First-principles data

GaAl3B2P6 (Cm); WC (remark: doubtful: it includes the strain energy of another functional's geometry); ΔH_f -0.33 eV/atom
TaNb₃As₄P₄ (Cm); PET-MAD-S 1.6 (machine-learned potential); polycrystalline shear modulus in the Voigt-Reuss-Hill approximation 80.70 GPa; polycrystalline Young's modulus (Hill) 198.9 GPa; highest Gamma-point phonon wavenumber of the calculated cell 387.5 cm⁻¹; energy relative to the composition-weighted average of NbAsP and TaAsP in their Cm forms -4.304 meV atom⁻¹
rhombohedral Sb, neutral interstitial antimony, 32-atom cell, μ_i = μ_i(pure element); PBEsol; energy of formation 2.72 eV
SiC (P6̄m2), ultrathin sheet, 1 layer thick; HSE06@PBE; calculated band gap E_g 3.38 eV; vs experiment: bulk SiC (6H, P63mc): band gap 3.02 eV (low temperature)
CaF2 (Fm-3m), neutral Cu interstitial, 24-atom cell, Ca-rich; optB86b-vdW (remark: doubtful: it includes the strain energy of another functional's geometry); energy of formation 5.42 eV
Ti₂InC MAX phase, neutral carbon vacancy, 32-atom cell, μ_i = μ_i(pure element); PET-OMAD-S (machine-learned potential); energy of formation 3.30 eV
WMoS₃Se (P3m1); HSE06; calculated largest E_g near the Fermi energy 1.448 eV; calculated gap between the highest occupied and lowest unoccupied levels 1.448 eV
Li4TaBiV2O12 (R3); MACE-MPA-0 (machine-learned potential); polycrystalline shear modulus in the Voigt-Reuss-Hill approximation 48.71 GPa; polycrystalline Young's modulus (Hill) 124.8 GPa; elastic stiffness c11 170.3 GPa; elastic stiffness c12 61.58 GPa; elastic stiffness c13 53.15 GPa; elastic stiffness c33 179.3 GPa
SnO2, (100) film, about 11 Å thick; r2SCAN; calculated minimum direct band gap 1.588 eV
Cd₅SeTe₄(010) slab (R3m), 9.3 Å thick layer; bond-order (force field); specific surface energy 0.58 J m-2
HfZrO₄ (C2/m), neutral hafnium vacancy, 36-atom cell, μ_i = μ_i(pure element); PBEsol; energy of formation 18.29 eV
NbMoS₄ (Cm); PBE+D3(BJ); calculated band gap E_g 0.00 eV
Ga₃AlN₃P (Cm); PBEsol; calculated band gap E_g 0.00 eV
Sc₂InGaN₄ (Pmm2); LDA (remark: doubtful: it includes the strain energy of another functional's geometry); energy relative to the composition-weighted average of ScInN₂ and ScGaN₂ in their Pmmn forms 33.47 meV atom⁻¹
NiCu5, (010) film, about 11 Å thick, with Ag for the outermost Cu; optB88-vdW; workfunction 4.39 eV
CoNiSi₄ (R3̄m), neutral silicon antisite on the nickel site, 24-atom supercell; LDA; density of states within about 0.4 eV of the Fermi energy 0.272 states/eV per atom